Task: estimate the DFT-PBEsol result for ZrSi3Ge4 (space group Pmm2, no. 25).
Answer: V/N 23 Å3/atom

Task: estimate the DFT-PBEsol result for La2MnSiO6 (space group P4/mmm, no. 123).
Answer: V/N 11 Å3/atom